First-principles data

a single adsorbed manganese atom on (110)-oriented tungsten strained 1.5% in biaxial tension was studied in r2SCAN+rVV10, where its distance to the closest W atom at the transition state for the easiest surface hop equals 2.58 Å, its height above the topmost atom of the clean surface at the saddle point of the lowest-barrier hop equals 2.12 Å, its q_Bader(TS), lowest-barrier hop equals 0.31 e and its magnitude of the adatom's Hirshfeld spin moment at the transition state of the lowest-barrier hop equals 4.36 Bohr magnetons.